Calculated properties

SevenNet-l3i5 (machine-learned potential) run on ordered Sc0.5In0.5N in P-4m2 finished: Voigt–Reuss–Hill shear modulus = 43.50 GPa, Young's modulus (Voigt–Reuss–Hill average) = 117.1 GPa, C11 = 205.4 GPa, C12 = 70.80 GPa, C13 = 108.4 GPa, C33 = 156.3 GPa
PET-OMAD-S+D3(BJ) (machine-learned potential) run on AsAuRb2 in Cmcm finished: Voigt–Reuss–Hill shear modulus = 10.91 GPa, Young's modulus (Voigt–Reuss–Hill average) = 28.63 GPa, Voigt-Reuss-Hill Poisson ratio ν_VRH = 0.312, polycrystalline P-wave velocity = 2.509 km/s, speed of sound (shear waves, polycrystal) = 1.312 km/s, ΘD (elastic) = 142.2 K
DFT (PBEsol) run on Na2Ge2O5 in C2/m finished: Voigt–Reuss–Hill shear modulus = 25.49 GPa, Young's modulus (Voigt–Reuss–Hill average) = 67.63 GPa, Voigt-Reuss-Hill Poisson ratio ν_VRH = 0.327, polycrystalline P-wave velocity = 5.110 km/s, speed of sound (shear waves, polycrystal) = 2.594 km/s
PET-MAD-S 1.6 (machine-learned potential) run on SrNbIr2Al in I-4m2 finished: Voigt–Reuss–Hill shear modulus = 49.86 GPa, Young's modulus (Voigt–Reuss–Hill average) = 131.8 GPa, C11 = 173.6 GPa, C12 = 98.82 GPa, C13 = 90.31 GPa, C33 = 208.0 GPa
PET-OMAD-S (machine-learned potential) run on PtPdAgMg in Pmmm finished: Voigt–Reuss–Hill shear modulus = 48.22 GPa, Young's modulus (Voigt–Reuss–Hill average) = 129.7 GPa, Voigt-Reuss-Hill Poisson ratio ν_VRH = 0.345, polycrystalline P-wave velocity = 4.177 km/s, speed of sound (shear waves, polycrystal) = 2.033 km/s, ΘD (elastic) = 273.1 K
rigid-ion Morse (force field) run on GeO6SiSn in P312 finished: Voigt–Reuss–Hill shear modulus = 135.2 GPa, Young's modulus (Voigt–Reuss–Hill average) = 342.9 GPa, C11 = 461.3 GPa, C12 = 183.7 GPa, C13 = 141.6 GPa, C33 = 377.0 GPa
PET-MAD-S 1.6 (machine-learned potential) run on F6IK in R-3 finished: Voigt–Reuss–Hill shear modulus = 11.40 GPa, Young's modulus (Voigt–Reuss–Hill average) = 28.68 GPa, C11 = 42.24 GPa, C12 = 13.70 GPa, C13 = 5.87 GPa, C33 = 42.97 GPa
PET-MAD-S 1.6 (machine-learned potential) run on NbPt2Ru in P4/mmm finished: Voigt–Reuss–Hill shear modulus = 149.2 GPa, Young's modulus (Voigt–Reuss–Hill average) = 369.4 GPa, C11 = 386.0 GPa, C12 = 175.7 GPa, C13 = 144.8 GPa, C33 = 411.9 GPa
DFT (PBEsol) run on As3STi2 in P4mm finished: Voigt–Reuss–Hill shear modulus = 57.86 GPa, Young's modulus (Voigt–Reuss–Hill average) = 150.0 GPa, C11 = 180.1 GPa, C12 = 119.8 GPa, C13 = 64.16 GPa, C33 = 245.9 GPa
PET-OMat-S (machine-learned potential) run on Al6As7B in R3m finished: Voigt–Reuss–Hill shear modulus = 41.03 GPa, Young's modulus (Voigt–Reuss–Hill average) = 103.3 GPa, C11 = 127.6 GPa, C12 = 44.68 GPa, C13 = 35.99 GPa, C33 = 153.8 GPa
PET-MAD-S 1.6 (machine-learned potential) run on YAg2In4 in P4/mmm finished: Voigt–Reuss–Hill shear modulus = 26.24 GPa, Young's modulus (Voigt–Reuss–Hill average) = 68.66 GPa, C11 = 93.98 GPa, C12 = 31.30 GPa, C13 = 49.08 GPa, C33 = 93.55 GPa
PET-OMat-S (machine-learned potential) run on GeIrPt in F-43m finished: Voigt–Reuss–Hill shear modulus = 69.38 GPa, Young's modulus (Voigt–Reuss–Hill average) = 186.4 GPa, C11 = 354.6 GPa, C12 = 121.0 GPa, C44 = 48.27 GPa, Voigt-Reuss-Hill Poisson ratio ν_VRH = 0.344